DFT results

formula  space group  case  functional  result
monoclinic NbSn2Se2S4  C2/m  (001) plane strained biaxially by -0.75%  r2SCAN+D3(BJ)  density of states N(E) averaged over approximately EF ± 0.2 eV 0.223 states/eV per atom; ΔE vs. the undeformed cell 0.729 meV atom⁻¹; average in-plane stress (tensile positive) -0.709 GPa
ScNi4Li  F-43m  on the lattice of ScNi4Cu  OFR2  density of states N(E) averaged over approximately EF ± 0.2 eV 0.873 states/eV per atom